DFT results

Within DFT (r2SCAN), Cl solute at the Σ13 (431)/[1̄11] symmetrical tilt grain boundary of bcc Mo (Mo-site substitution, d = 1.4 Å from the GB plane, GB area per solute 1.01 nm²) (remark: this method missed its lab check; the solute relaxes over 1 Å off that site) is found to have a segregation energy relative to a substitutional site in bulk Mo (negative = favorable segregation) of -1.49 eV.